Computed values

r²SCAN on HSE06 geometries run on zircon (ZrSiO₄), H-H pair (Hᵢ–Hᵢ), charge +1, spin 1/2, about C1 symmetry, nucleus: O with 1 Si at 1.62 Å and 2 Zr at 2.22 to 2.25 Å, 2.25 Å from the atom with the most spin (remark: this charge is never the stable one) finished: ¹⁷O quadrupolar coupling constant CQ = 2.72 MHz, Voronoi atomic spin population ρ = 0.029 electrons
r²SCAN on HSE06 geometries run on ferroelectric orthorhombic HfO₂, vacancy-Zr pair (V_{O}–Zr_{Hf}), charge +1, spin 1/2, on the O site with 3 Hf at a mean 2.10 Å, about C1 symmetry, nucleus: O with 3 Hf at 2.05 to 2.14 Å, 3.2 Å from the atom with the most spin (remark: the electron may be partly the host's own) finished: ¹⁷O quadrupolar coupling constant CQ = 1.22 MHz, Voronoi atomic spin population ρ = 0.047 electrons
r²SCAN on HSE06 geometries run on α-Al2O3 (R-3c), Hf on Al's site next to La on Al's site, charge 0, spin 1/2, about C3 symmetry, nucleus: O with 4 Al at 1.85 to 1.99 Å, 3.49 Å from the atom with the most spin, mean of 3 alike finished: ¹⁷O quadrupolar coupling constant CQ = 2.16 MHz, Voronoi atomic spin population ρ = 0.005 electrons
r²SCAN on HSE06 geometries run on HfSiO4 (I41/amd), Co on Hf's site, charge -3, spin 1, about C2v symmetry, nucleus: O with 1 Si at 1.60 Å, 1 Hf at 2.00 Å and 1 Co at 2.25 Å, 2.25 Å from the atom with the most spin, mean of 2 alike finished: ¹⁷O quadrupolar coupling constant CQ = -3.31 MHz, Voronoi atomic spin population ρ = 0.014 electrons
r²SCAN on HSE06 geometries run on beta-Ga2O3 (C2/m), Ca on Ga's site next to Si on Ga's site, charge +1, spin 1/2, on the Ga site with 4 O at a mean 1.84 Å and the Ga site with 6 O at a mean 2.00 Å, about C1 symmetry, nucleus: O with 3 Ga at 1.84 to 1.96 Å, 2.84 Å from the atom with the most spin finished: ¹⁷O quadrupolar coupling constant CQ = 3.77 MHz, Voronoi atomic spin population ρ = 0.077 electrons
r²SCAN on HSE06 geometries run on monoclinic ZrO2 (P21/c), La on Zr's site next to a vacancy of O, charge 0, spin 1/2, on the O site with 3 Zr at a mean 2.09 Å, about C1 symmetry, nucleus: O with 4 Zr at 2.09 to 2.28 Å, 2.09 Å from the atom with the most spin finished: ¹⁷O quadrupolar coupling constant CQ = -0.77 MHz, Voronoi atomic spin population ρ = 0.011 electrons
DD-PBE0 on HSE06 geometries run on HfZrO4 (Pc), Ga on Hf's site next to La on Hf's site, polar orthorhombic phase, Hf and Zr in alternate (001) planes, charge -1, spin 1/2, about C1 symmetry, nucleus: O with 1 Ga at 1.93 Å, 1 O at 2.09 Å, 1 Zr at 2.13 Å and 1 La at 2.44 Å, 2.09 Å from the atom with the most spin (remark: this charge is never the stable one; the sign means little, as η is near 1) finished: ¹⁷O quadrupolar coupling constant CQ = 6.32 MHz